Computed values

F-terminated monoclinic HfO$_2$(001) (7.6 bridging F/nm²), surface Hf atom (bonded to 4 O and 2 F, and to Cl of the adsorbate; 1.1 Å below the adsorbate-free surface's top heavy atom) beside reacted SiCl4 (split into Cl3Si (on Hf and O) and Cl (on Hf)), coverage 0.95 per nm² by r2SCAN on r2SCAN+rVV10 geometries (remark: one of several forms of this termination; the surface is metastable, as it has a lower form; other products may be lower) → Bader charge of Hf (ground state) 2.64 e, Bader charge of Hf (with the core hole, counting its charge) 2.80 e